ωB97M-V//ωB97X-D3(BJ) gives the gas-phase dissociative electron attachment e⁻ + MoO2(NEt2) → MoO(NEt2) + O⁻ (remark: not checked against measurements) a thermodynamic threshold energy at 0 K of 5.02 eV. r²SCAN + spin-orbit coupling + Boltzmann transport with a constant mean free path predicts that hexagonal ZrRuAs (P$\bar{6}$2m) (r2SCAN structure) (remark: the same calculation in r2SCAN missed its lab check; so anisotropic that a polycrystal's value can lie far from the mean) has a single-band carrier concentration at 295 K from the absolute value of the mean R$_H$ of 0.945 ×10²² cm⁻³ and a μ$_H$(295 K) per nm of mean free path of 3.98 cm²/(V s). r²SCAN-D4//ωB97X-D3(BJ) predicts that the reaction CrBr$_4$(g) + e⁻ → CrBr$_3$⁺(g) + Br⁻(g) + e⁻ (remark: not checked against measurements; the double hybrid and the other functionals disagree; a ground state's spin is unsure) has a thermodynamic threshold energy at 0 K of 8.36 eV. PBEsol ΔSCF on r²SCAN+rVV10 geometries predicts that a surface O atom (bonded to H and 2 Hf; donating an H bond to O; 1.0 Å below the surface's top heavy atom; one of 3 alike) of hydroxylated monoclinic HfO2(-111), with 2.3 terminal OH, 2.3 bridging OH and 2.3 H2O per nm² (remark: its lab check passed, but had no case like this) has an E$_B$(O 1s) (E$_{vac}$ = 0, calibrated to one experimental line) of 536.33 eV and a ΔE$_B$(O 1s) relative to the substrate line of 1.45 eV. r²SCAN+rVV10 gives HCl/α-cristobalite SiO$_2$(101), surface groups: 2.4 OSiMe3 nm⁻² + 2.4 OH nm⁻² (coverage 0.61 per nm², intact) (remark: not checked against measurements; distant slab atoms move, so it may depend on the cell's size; one of several forms of this termination) an adsorption energy (negative if bound) of -0.49 eV. ωB97M-V//ωB97X-D3(BJ) predicts that the gas-phase dissociative ionization e⁻ + GeH(OH)2 → GeH(OH) + OH⁺ + 2 e⁻ (remark: not checked against measurements) has a thermodynamic threshold energy at 0 K of 15.65 eV. PBEsol gives TiO$_2$ in the rutile structure with Al on 2 of the Ti sites and 1 O site left vacant in 8 formula units (lowest arrangement found, (101) film at +1% biaxial strain, space group P1) (remark: not checked against measurements) an energy of the strained cell relative to the stress-free cell of 5.7 meV per formula unit and a mean in-plane stress σ$_∥$ (tension positive) of 3.0 GPa. optB88-vdW//rev-vdW-DF2 gives the reaction TiI₄* + AlCl₃* → AlCl₃I* + TiI₃* on the Al-terminated Al₃Ti(110) surface (remark: this method puts whole depositions too far uphill) a Δ$_r$E for separately adsorbed species of 0.65 eV. LAK on r²SCAN geometries predicts that an O atom (bonded to 1 In, 1 Ga and 1 Zn; 2.90 Å from the defect) at an O vacancy holding two H (charge +2; as one H on metal and a hydroxyl; the missing O was bonded to 2 In and 2 Zn; nearest metals In at 2.0 Å, In at 2.2 Å, Zn at 2.2 Å, Zn at 2.3 Å and Ga at 3.4 Å) in amorphous InGaZnO4 of low density (5.24 g/cm³) (remark: such values missed their lab check; a learned potential made the glass) has an oxygen-17 quadrupolar coupling C_Q of 5.16 MHz. r2SCAN gives oxygen vacancy in TiN(001)/a-Al$_2$O$_3$/TiN(001) stack with 5.2 extra O atoms per nm² (7.7 Å from the electrode's outer plane at interface 2, in the amorphous Al2O3, at a site bonded to 4 Al, 8.6×10¹³ per cm²) (remark: one site in one model; only metastable here; includes a wider rearrangement of the stack; a lone defect's would differ; not checked against measurements) an E$_f$(E$_F$,electrode) relative to molecular O$_2$ of 4.50 eV, an energy cost of moving oxygen from this site to an interstitial site deep in the electrode (negative when favourable) of 6.00 eV and an oxygen scavenging energy of this site, with the O filling an existing N vacancy of the electrode (negative = favorable) of -0.36 eV. HSE06 gives Ru on Hf's site in a stack of amorphous HfO2 between Ru(0001) electrodes (2.1 Å from the electrode's outer plane at interface 1, at a site bonded to 5 O + 3 Ru, 10.5×10¹³ per cm²) (remark: one site in one model; includes another atom's leaving its site; another form of the defect shifts it differently; includes a wider rearrangement of the stack; includes a false magnetism of the electrode; only its sign was checked against measurements) a ΔΦ$_B$,n (> 0 when the effective work function increases) of 0.32 eV. r2SCAN predicts that an O atom (bonded to 2 In and 1 Ga; 3.23 Å from the defect) at an O vacancy (charge 0; the missing O was bonded to 2 In and 1 Ga; nearest metals Ga at 1.8 Å, In at 2.1 Å, In at 2.6 Å, In at 3.1 Å and In at 3.2 Å) in amorphous oxide with a metal composition of In:Ga:Zn = 10:1:1 (remark: not checked against measurements; a learned potential made the glass; it may ionize in a larger cell; with the core hole its sign may differ) has an O 1s BE shift (initial state only) vs. mean O BE of the defect-free film of -0.17 eV and an initial-state O 1s core-level shift (CLS) from the same atom's binding energy in the pristine structure of -0.06 eV.